First-principles data

At the r²SCAN level, the neutral point defect Vac_{Zr} in Be5Zr (space group P6/mmm) (54-atom simulation cell) shows a mean outward relaxation of the nearest neighbours around the defect of -0.030 angstrom and a largest displacement of a host atom of 0.236 angstrom. At the rev-vdW-DF2 level, the neutral point defect Vac_{Mo} (site 1 of 2) in NbWMo2S8 (space group Pmm2) (24-atom simulation cell) (remark: doubtful: the cell, or its vacuum, may be too small for this result) shows a mean outward relaxation of the nearest neighbours around the defect of 0.105 angstrom and a largest displacement of a host atom of 0.617 angstrom. According to GGA-PBEsol, the neutral point defect Pd_{Fe} (site 2 of 2) in Fe6PtPd (space group P4/mmm) (32-atom simulation cell) has a mean outward relaxation of the nearest neighbours around the defect of 0.026 angstrom and a largest displacement of a host atom of 0.044 angstrom. At the PBE+D3(BJ) level, the neutral point defect S_{Se} in Mo4S7Se (space group P3m1) (48-atom simulation cell) shows a mean outward relaxation of the nearest neighbours around the defect of -0.023 angstrom and a largest displacement of a host atom of 0.023 angstrom. At the GGA-PBEsol level, the neutral point defect Vac_{Ru} in YRu3B2 (space group P6/mmm) (36-atom simulation cell) shows a mean outward relaxation of the nearest neighbours around the defect of 0.003 angstrom and a largest displacement of a host atom of 0.105 angstrom. According to GGA-PBE, the neutral point defect Vac_{C} in Si7C (space group P-43m) (32-atom simulation cell) has a mean outward relaxation of the nearest neighbours around the defect of 0.133 angstrom and a largest displacement of a host atom of 0.133 angstrom. At the GGA-PBEsol level, a neutral Fe-on-Hf antisite (13-fold site) in Hf6FeGa2 (space group P-62m) (27-atom cell) shows a mean outward relaxation of the nearest neighbours around the defect of -0.041 angstrom and a largest displacement of a host atom of 0.111 angstrom. At the r²SCAN level, the neutral point defect Vac_{C} (site 7 of 8) in HfSi7C8 (space group Pm) (32-atom simulation cell) shows a mean outward relaxation of the nearest neighbours around the defect of 0.004 angstrom and a largest displacement of a host atom of 0.354 angstrom. At the r²SCAN level, the neutral point defect Si_{Mg} in Mg4SnSiO8 (space group F-43m) (28-atom simulation cell) shows a mean outward relaxation of the nearest neighbours around the defect of -0.038 angstrom and a largest displacement of a host atom of 0.252 angstrom. According to GGA-PBEsol, a neutral Mg vacancy (site 2 of 4) in Mg7La (space group P4/mmm) (under +2% of biaxial strain in the (001) plane, 64-atom cell) has a mean outward relaxation of the nearest neighbours around the defect of 0.002 angstrom and a largest displacement of a host atom of 0.037 angstrom. At the GGA-PBE level, a neutral Ge vacancy in MoGeSi (space group I4mm) (27-atom cell) shows a mean outward relaxation of the nearest neighbours around the defect of -0.017 angstrom and a largest displacement of a host atom of 0.193 angstrom. According to r²SCAN, the neutral point defect Vac_{Al} in Al4As3P (space group P-43m) (32-atom simulation cell) has a mean outward relaxation of the nearest neighbours around the defect of -0.012 angstrom and a largest displacement of a host atom of 0.170 angstrom. According to r²SCAN, the neutral point defect Vac_{Y} in hcp Y (36-atom simulation cell) has a mean outward relaxation of the nearest neighbours around the defect of 0.018 angstrom and a largest displacement of a host atom of 0.041 angstrom. According to GGA-PBE, the neutral point defect Vac_{Zn} (site 4 of 5) in MgZn5O6 (space group Cm) (24-atom simulation cell) has a mean outward relaxation of the nearest neighbours around the defect of 0.175 angstrom and a largest displacement of a host atom of 0.195 angstrom. At the LDA level, the neutral point defect Zn_{Pd} in PdZn (space group R-3m) (32-atom simulation cell) shows a mean outward relaxation of the nearest neighbours around the defect of -0.016 angstrom and a largest displacement of a host atom of 0.063 angstrom. According to GGA-PBE, the neutral point defect Cr_{Zr} in HfZrCrN3 (space group P3m1) (24-atom simulation cell) has a mean outward relaxation of the nearest neighbours around the defect of -0.071 angstrom and a largest displacement of a host atom of 0.133 angstrom. According to GGA-PBEsol, a neutral V vacancy in V2HfSi (space group Fm-3m) (32-atom cell) (remark: doubtful) has a mean outward relaxation of the nearest neighbours around the defect of -0.088 angstrom and a largest displacement of a host atom of 0.228 angstrom. According to GGA-PBE, the neutral point defect Rh_{Sc} in cubic perovskite ScRh3B (40-atom simulation cell) has a mean outward relaxation of the nearest neighbours around the defect of -0.063 angstrom and a largest displacement of a host atom of 0.063 angstrom. At the GGA-PBE level, the neutral point defect Vac_{Si} (site 2 of 4) in SnSi4Ge5 (space group Cm) (30-atom simulation cell) shows a mean outward relaxation of the nearest neighbours around the defect of -0.529 angstrom and a largest displacement of a host atom of 1.997 angstrom. At the r²SCAN level, the neutral point defect Au_{Sb} in Y3Au3Sb4 (space group I-43d) (40-atom simulation cell) shows a mean outward relaxation of the nearest neighbours around the defect of 0.056 angstrom and a largest displacement of a host atom of 0.102 angstrom. At the GGA-PBE level, the neutral point defect Vac_{Sc} in CsScCl3 (space group P63/mmc) (30-atom simulation cell) shows a mean outward relaxation of the nearest neighbours around the defect of 0.155 angstrom and a largest displacement of a host atom of 0.237 angstrom. At the GGA-PBE level, a neutral P vacancy (next to 3 Al and 1 Ga) in GaAl6BP8 (space group P-42m) (32-atom cell) shows a mean outward relaxation of the nearest neighbours around the defect of -0.183 angstrom and a largest displacement of a host atom of 0.374 angstrom. According to GGA-PBEsol, the neutral point defect Vac_{Zn} (site 2 of 2) in 4H-ZnS (space group P63mc) (+1.6% biaxial strain in the (0001) plane, 32-atom supercell) has a mean outward relaxation of the nearest neighbours around the defect of -0.032 angstrom and a largest displacement of a host atom of 0.096 angstrom. According to r²SCAN, the neutral point defect Vac_{Se} (site 2 of 4) in TaNb3Se8 (space group P2/m) (24-atom simulation cell) has a mean outward relaxation of the nearest neighbours around the defect of 0.347 angstrom and a largest displacement of a host atom of 0.411 angstrom.